Simulation summary

When selenium-doped 2H-MoS2 (P63/mmc) at a doping level of 7.7×10²⁰ atoms/cm³ (2.08% S-site substitution) (periodically doped bulk layered solid, neutral dopants, cell held at the pristine r2SCAN+rVV10 size and shape, no spin-orbit interaction) is calculated with r²SCAN on r²SCAN+rVV10 geometries (remark: not checked against measurements), the undoped-host energy of the K conduction-band valley measured from the conduction band minimum is 0.064 eV and the doped-minus-undoped energy of the conduction valley at K relative to the conduction band edge is 0.020 eV.